## Be2ZnHgS4 (#6)
PET-OMat-S (machine-learned potential) results
shear modulus (Hill average): 37.39 GPa
Young's modulus (Hill average): 95.54 GPa
highest zone-centre vibration of the computed cell: 562.9 cm⁻¹
energy of mixing from BeZnS2 and BeHgS2 in the Pmn21 structure: 7.136 meV/atom
Poisson's ratio (Hill average): 0.278
longitudinal speed of sound in a polycrystal: 5.110 km/s

## Zr2ZnIn (#139), (100) surface, 10.8 Å slab
HSE06 results
density of states within about 0.2 eV of the Fermi level: 0.752 states/eV per atom

## Rb2TiBr2Cl4 (#139)
TASK results
remark: doubtful
mean electron mass: 3.74 electron masses

## NaTl2MnCl6 (#87), neutral Tl self-interstitial, supercell of 30 atoms
SCAN+rVV10 results
net spin moment of the cell: 13 μB
largest spin moment on one atom: 4.477 μB